r2SCAN predicts that Sc$_{2}$Zr$_{2}$As$_{3}$S (#123) has a density of 5.56 g/cm³, an energy above competing phases of 62 meV/atom, a cohesive energy of 5.42 eV/atom and a states at Fermi level of 0.46 per eV per atom. PBEsol predicts that strontium silver arsenide (SrAgAs) (#194) has a density of 6.22 g/cm³ and a states at Fermi level of 0.00 per eV per atom. r2SCAN predicts that manganese iron nickel boride (MnFe$_{2}$NiB$_{2}$) (#42) has a density of 7.42 g/cm³, a cohesive energy of 5.19 eV/atom and a states at Fermi level of 0.528 per eV per atom. PBE predicts that orthorhombic yttrium orthoferrite (#62) has a density of 5.61 g/cm³, an energy above competing phases of 31 meV/atom and a cohesive energy of 6.12 eV/atom. In experiments on it, the density is 5.667 g/cm³ (perovskite, from unit-cell volume). r2SCAN+rVV10 predicts that SnCl2 (P63/m) has a density of 3.86 g/cm³, an energy above competing phases of 5 meV/atom and a cohesive energy of 3.24 eV/atom. Measurements on SnCl2 (Pnma) find a cohesive energy of 207.9 kcal/mol (atomization energy from thermochemical data). Measurements on SnCl2 (orthorhombic, Pnma) find a density of 3.9 g/cm³. r2SCAN+U gives Cr(SO$_{4}$)F (#82) a density of 3.80 g/cm³ and an energy above competing phases of 40 meV/atom. r2SCAN+rVV10 gives potassium lithium mercury sulfide (K$_{4}$Li$_{2}$Hg$_{2}$S$_{5}$) (#44) a density of 3.49 g/cm³, an energy above competing phases of 78 meV/atom and a cohesive energy of 2.87 eV/atom. r2SCAN+rVV10 predicts that cobalt iron sulfide (CoFeS$_{2}$) (#49) has a density of 4.22 g/cm³, an energy above competing phases of 89 meV/atom, a cohesive energy of 4.45 eV/atom and a states at Fermi level of 0.23 per eV per atom.